DFT results

HfIrGe (Pnma, No. 62) (r²SCAN geometry, b < a < c setting) was studied in LAK + Boltzmann transport with a constant relaxation time (remark: the same calculation in r2SCAN missed its lab check on Hall coefficients for a constant mean free path; the mean Hall coefficient's sign depends on the scattering that is assumed), where its ordinary RH at 295 K (H ∥ a, low-field limit, negative if electron-like) equals 0.140 ×10⁻¹⁰ m³/C, its ordinary low-field Hall coefficient RH for B ∥ b at 295 K (negative for electrons) equals 0.755 ×10⁻¹⁰ m³/C, its low-field ordinary Hall coefficient RH at 295 K for B ∥ c equals 0.388 ×10⁻¹⁰ m³/C and its directional mean of the ordinary Hall coefficient for ωcτ ≪ 1 at 295 K (RH < 0 for electrons) equals 0.428 ×10⁻¹⁰ m³/C. Li₂Ga (Cmcm, No. 63) (after r2SCAN structural relaxation, unit cell with c < a < b) was studied in HSE06 + Boltzmann transport with a constant relaxation time (remark: the same calculation in r2SCAN missed its lab check on Hall coefficients for a constant mean free path; a component's sign depends on the scattering that is assumed), where its ordinary RH at 295 K (H ∥ a, low-field limit, negative if electron-like) equals 1.54 ×10⁻¹⁰ m³/C, its ordinary low-field Hall coefficient RH for B ∥ b at 295 K (negative for electrons) equals 0.347 ×10⁻¹⁰ m³/C, its low-field ordinary Hall coefficient RH at 295 K for B ∥ c equals 0.487 ×10⁻¹⁰ m³/C and its directional mean of the ordinary Hall coefficient for ωcτ ≪ 1 at 295 K (RH < 0 for electrons) equals 0.790 ×10⁻¹⁰ m³/C. ScRu₆P₄ (P6̄m2, No. 187) (cell and coordinates from the r²SCAN meta-GGA) was studied in HSE06 + Boltzmann transport with a constant relaxation time (remark: the same calculation in r2SCAN missed its lab check on Hall coefficients for a constant mean free path; a component's sign depends on the scattering that is assumed; so anisotropic that a polycrystal's value can lie far from the mean), where its ordinary RH at 295 K (H ∥ a, low-field limit, negative if electron-like) equals -2.92 ×10⁻¹⁰ m³/C, its low-field ordinary Hall coefficient RH at 295 K for B ∥ c equals 5.94 ×10⁻¹⁰ m³/C and its directional mean of the ordinary Hall coefficient for ωcτ ≪ 1 at 295 K (RH < 0 for electrons) equals 0.035 ×10⁻¹⁰ m³/C. BaCu₂As₂ (I4/mmm, No. 139) (cell and coordinates from the r²SCAN meta-GGA) was studied in LAK + Boltzmann transport with a constant relaxation time (remark: the same calculation in r2SCAN missed its lab check on Hall coefficients for a constant mean free path), where its ordinary RH at 295 K (H ∥ a, low-field limit, negative if electron-like) equals 2.94 ×10⁻¹⁰ m³/C, its low-field ordinary Hall coefficient RH at 295 K for B ∥ c equals 1.00 ×10⁻¹⁰ m³/C and its directional mean of the ordinary Hall coefficient for ωcτ ≪ 1 at 295 K (RH < 0 for electrons) equals 2.30 ×10⁻¹⁰ m³/C. SrPdIn (Pnma, No. 62) (r²SCAN geometry, b < a < c setting) was studied in LAK + Boltzmann transport with a constant mean free path (remark: the same calculation in r2SCAN missed its lab check; so anisotropic that a polycrystal's value can lie far from the mean), where its ordinary RH at 295 K (H ∥ a, low-field limit, negative if electron-like) equals 3.23 ×10⁻¹⁰ m³/C, its ordinary low-field Hall coefficient RH for B ∥ b at 295 K (negative for electrons) equals -5.28 ×10⁻¹⁰ m³/C, its low-field ordinary Hall coefficient RH at 295 K for B ∥ c equals 3.27 ×10⁻¹⁰ m³/C and its directional mean of the ordinary Hall coefficient for ωcτ ≪ 1 at 295 K (RH < 0 for electrons) equals 0.407 ×10⁻¹⁰ m³/C. Within r²SCAN+SOC + Boltzmann transport with a constant relaxation time, LuPtP (P-6m2) (r2SCAN structure) (remark: the same calculation in r2SCAN missed its lab check on Hall coefficients for a constant mean free path; the lattice has imaginary phonons at 295 K in one or more functionals; a component's sign depends on the scattering that is assumed) is found to have an ordinary RH at 295 K (H ∥ a, low-field limit, negative if electron-like) of -0.034 ×10⁻¹⁰ m³/C, a low-field ordinary Hall coefficient RH at 295 K for B ∥ c of 11.3 ×10⁻¹⁰ m³/C and a directional mean of the ordinary Hall coefficient for ωcτ ≪ 1 at 295 K (RH < 0 for electrons) of 3.73 ×10⁻¹⁰ m³/C. CeMg2Si2-type BaPd₂As₂ (cell and coordinates from the r²SCAN meta-GGA) was studied in PBEsol + Boltzmann transport with a constant mean free path (remark: the same calculation in r2SCAN missed its lab check), where its ordinary RH at 295 K (H ∥ a, low-field limit, negative if electron-like) equals 2.33 ×10⁻¹⁰ m³/C, its low-field ordinary Hall coefficient RH at 295 K for B ∥ c equals -0.545 ×10⁻¹⁰ m³/C and its directional mean of the ordinary Hall coefficient for ωcτ ≪ 1 at 295 K (RH < 0 for electrons) equals 1.38 ×10⁻¹⁰ m³/C. CaCu2Si2 (I4/mmm) (r2SCAN structure) was studied in LAK + Boltzmann transport with a constant relaxation time (remark: the same calculation in r2SCAN missed its lab check on Hall coefficients for a constant mean free path), where its ordinary RH at 295 K (H ∥ a, low-field limit, negative if electron-like) equals 0.213 ×10⁻¹⁰ m³/C, its low-field ordinary Hall coefficient RH at 295 K for B ∥ c equals -0.695 ×10⁻¹⁰ m³/C and its directional mean of the ordinary Hall coefficient for ωcτ ≪ 1 at 295 K (RH < 0 for electrons) equals -0.089 ×10⁻¹⁰ m³/C.